Computed values

Task: estimate the hybrid DFT (HSE06) result for Ti on Mg's site in MgO (space group Fm-3m) (charge +1, spin 1/2, about D4h symmetry, nucleus: O with 1 Ti at 2.01 Å and 5 Mg at 2.14 to 2.21 Å, 2.01 Å from the atom with the most spin, mean of 2 alike).
Answer: smallest-magnitude principal value of the ¹⁷O hyperfine tensor 1.48 MHz, ¹⁷O principal hyperfine coupling constant (middle by magnitude) 2.58 MHz, ¹⁷O principal hyperfine coupling constant (largest in magnitude) 2.58 MHz and core correction A1c to the ¹⁷O Fermi-contact hyperfine coupling -1.63 MHz

Task: estimate the RPBE//rev-vdW-DF2 result for CHCHCHCHCC* + O* -> CCHCHCHCC* + OH* on Rh (100) (remark: not checked against measurements).
Answer: reaction energy at infinite separation of the adsorbed species -0.41 eV

Q: What does RPBE ΔSCF on r2SCAN+rVV10 geometries give for a C atom (bonded to 2 H and 2 C; C-C 1.52 to 1.53 Å) of intact adsorbed BuPO3H2 on bare Mo(110) (coverage 0.65 per nm²) (remark: its lab check passed, but had no case like this)?
A: The C 1s binding energy (referenced to the Fermi level, calibrated to one measured line) is 284.97 eV.

Task: estimate the LAK on r2SCAN geometries result for an O atom (bonded to 4 In; 3.24 Å from the defect) at an O vacancy (charge 0; the missing O was bonded to 3 In; nearest metals In at 1.6 Å, In at 1.9 Å, In at 2.3 Å, In at 3.3 Å and In at 3.5 Å) in amorphous In-Ga oxide (In:Ga = 2:1) (remark: such values missed their lab check; a learned potential made the glass).
Answer: ¹⁷O C_Q 1.59 MHz

Task: estimate the rev-vdW-DF2 result for H₂ adsorbed on Si-terminated Mo₃Si(110) with 8.9 × 10¹⁴ atoms/cm² of predeposited Si (1.35 nm² cell).
Answer: adsorbate H–H bond length 0.75 angstrom

Q: What does harmonic transition-state theory on r2SCAN+rVV10//rev-vdW-DF2 give for Ti(CH₃)Cl₃(ads) → TiCl₃(ads) + CH₃(ads) on mixed-terminated (Si/Ti) Ti₅Si₃(0001) (remark: the same calculation in rev-vdW-DF2 missed its lab check on barriers; run without spin, with rev-vdW-DF2's change with spin added; the program warned about an electronic state; a stray imaginary mode, so a lower structure may lie near; it probably has a faster way to split)?
A: The base-10 logarithm of the forward reaction rate constant in s⁻¹ at 200 °C is 10.9, the base-10 logarithm of the forward reaction rate constant in s⁻¹ at 300 °C is 11.3, the base-10 logarithm of the forward reaction rate constant in s⁻¹ at 400 °C is 11.6 and the log10 kb (s⁻¹ per site, unit coverages) at 300 °C is -6.4.

Q: What does PBEsol ΔSCF on HSE06 geometries give for an Al atom (bonded to 1 H at 1.56 Å and 3 O at 1.72 to 1.83 Å; bonded to the added H; 0.5 Å into the amorphous SiO2 from the interface) at interstitial H (charge -1; 1.4 Å into the amorphous SiO2 from the interface) in a stack of a-Al₂O₃/a-SiO₂ stack (remark: atoms' shifts narrowly missed their lab check; one small model of the interface; the frozen core made Al's shifts 12% off in test molecules; not converged with the cell's size)?
A: The Al 2p core-level shift relative to the same atom in the defect-free structure is -1.53 eV and the initial-state component of the Al 2p CLS vs. the same atom in the defect-free cell is -1.42 eV.

Q: What does rev-vdW-DF2 give for the band of the Mo-N stretch of N bonded to C and Mo (mixed with the C-N stretch of N bonded to C and Mo; bend of NH bonded to Mo and Si; one mode per cell) at the reacting site after the step N-H* + Mo(NtBu)2(NMe2)2 → N-Mo(NtBu)2(NMe2)* + HNMe2 on β-Si₃N₄(0001) with surface densities of 6.0 nm⁻² for NH₂ and 6.0 nm⁻² for NH (1.5 nm² cell) (remark: the product may have lower forms)?
A: The average length of the stretching bonds is 1.781 angstrom.